Computed values

[HSE06] Al2GaSb4Sc (space group P4/mmm): calculated band gap = 0.00 eV
[PBE] Al2As7Ga6N (space group P3m1): calculated band gap = 0.00 eV